{"compound": "ordered CoGe0.4Si0.6", "space_group": "#123", "method": "r²SCAN", "net magnetic moment μ [μ_B/atom]": 0.4}